formula  system  method  remark  stable charge with the Fermi level at the VBM of monolayer WS2 [e]  stable charge with the Fermi level at the CBM of monolayer WS2 [e]
an O vacancy with added NH near the interface of amorphous HfO2 on monolayer WS2  1.1 Å into the amorphous HfO2 from interface 1  r²SCAN+rVV10  one site in one model; shallow levels aren't counted; the passivant doesn't stay bonded at the defect  2  0.00